First-principles data

[HISS] ZrGaSi (P-6m2, #187): DOS near E_F (about ±0.2 eV) = 0.552 states/eV per atom, average Fermi velocity = 6.758 10⁵ m/s
[SevenNet-0 (machine-learned potential)] RhPt2Cu (Pmmm, #47) (remark: without LO-TO splitting): top zone-centre optical mode = 175 1/cm
[GGA-PBEsol] Y2ZnGa (P4/mmm, #123): enthalpy of formation = -0.51 eV atom⁻¹
[r2SCAN+D4] BSiPN4 (R3, #146), +3% biaxial strain parallel to (10-10): lowest q = 0 optical phonon frequency ν_opt (minus sign if imaginary) = 234.7 1/cm, one-third of the trace of the high-frequency dielectric tensor = 3.602, orientationally averaged refractive index in the long-wavelength limit = 1.898
[PET-OMAD-S (machine-learned potential)] Ti4N (Pm-3m, #221): K_0 = 152 GPa
[GGA-PBEsol] Cu3Au-type VPt3, +2% uniaxial deformation along [111] (remark: without LO-TO splitting): top zone-centre optical mode = 189 1/cm
[rVV10] MoSeTe (P-3m1, #164): lowest q = 0 optical phonon frequency ν_opt (minus sign if imaginary) = 20.67 1/cm
[GGA-PBEsol] TaW2Mo5 (I4/mmm, #139): K_0 = 282 GPa
[GGA-PBEsol] B1 aluminum nitride, at 20 GPa (remark: doubtful: two programs disagree under PBEsol): calculated VBM–CBM gap = 5.08 eV [experiment: AlN (adamantine, P63mc) at ambient pressure: band gap 6.2 eV (300 K)]
[HSE] ReWSe2Te2 (P3m1, #156): calculated VBM–CBM gap = 0.00 eV
[HSE] manganese niobate (C2/m, #12): calculated VBM–CBM gap = 3.46 eV
[PET-MAD-S 1.6 (machine-learned potential)] YScN2 (R3m, #160): C44 = 137.7 GPa, ν_VRH = 0.179, longitudinal sound velocity v_l (polycrystalline) = 8.133 km s⁻¹, speed of sound (shear waves, polycrystal) = 5.085 km s⁻¹, Debye characteristic temperature from elastic data = 709.5 K
[r²SCAN] ZrSe (P63mc, #186): enthalpy of formation = -0.99 eV atom⁻¹
[r²SCAN] Li2SrPbAs2 (P-3m1, #164): strong-absorption onset (α = 10 μm⁻¹) = 1.478 eV, R(589 nm) = 54.56 %, refractive index at a wavelength of 589 nm = 4.960, extinction coefficient k at 589 nm = 2.853, refractive index at a wavelength of 193 nm = 1.327, extinction coefficient k at 193 nm = 1.712
[GGA-PBEsol] CdCN2 (R-3m), -1% biaxial strain in the (0001) plane (remark: without LO-TO splitting): top zone-centre optical mode = 2027 1/cm
[r2SCAN+SOC] SrBa2Zn2Ga2 (R-3m, #166) (remark: doubtful: it includes the strain energy of another functional's geometry): enthalpy of formation = -0.37 eV atom⁻¹
[GGA-PBEsol] MgBi2ZrO6 (R-3, #148) (remark: doubtful): hole effective mass (harmonic mean over directions) = 1.689 mₑ
[rVV10] CaCsSCl (R3m), on the lattice of CaTlSCl: lowest q = 0 optical phonon frequency ν_opt (minus sign if imaginary) = 88.92 1/cm
[r²SCAN] Ca2AlGaNb2O10 (C2, #5): mean atomic volume = 12.8 Å3/atom
[rev-vdW-DF2] CdSnSSe (P-6m2, #187): lowest q = 0 optical phonon frequency ν_opt (minus sign if imaginary) = 28.74 1/cm
[HSE06+D3] AsSeCl (P3m1, #156), -1.5% biaxial strain parallel to (0001): lattice constant a = 3.640 Å, c-axis length = 6.224 Å, ρ_calc = 4.402 g/cc, mean nearest-neighbour distance = 2.600 Å, shortest Se–X distance (X in the first shell) = 2.557 Å, maximum first-shell Se–neighbour separation r_max = 2.557 Å
[PBEsol+D3] NaSrAs (F-43m, #216): enthalpy of formation = -0.87 eV atom⁻¹
[HSE] Mo4C3 (I4/mmm) (remark: doubtful: it includes the strain energy of another functional's geometry): enthalpy of formation = 0.01 eV atom⁻¹
[HSE] SrLaLiSSe2 (Cmcm, #63) (remark: without LO-TO splitting): top zone-centre optical mode = 423 1/cm